DFT results

Task: estimate the r2SCAN ΔSCF on r2SCAN+rVV10 geometries result for a Mo atom (bonded to 2 O and 2 Cl, and to O of the surface) of intact adsorbed MoO2Cl2 on hydroxylated monoclinic HfO2(001), with 7.6 bridging OH per nm² (coverage 0.95 per nm²) (remark: not checked against measurements; less sure, as electrons probably drifted into a level that the hole pulls down; less sure for a transition metal in a compound).
Answer: Mo 3d5/2 XPS chemical shift vs. Mo bonded to 2 O and 2 Cl in MoO2Cl2 vapor -1.70 eV and final-state component of the Mo 3d5/2 CLS vs Mo bonded to 2 O and 2 Cl in MoO2Cl2(g) -1.74 eV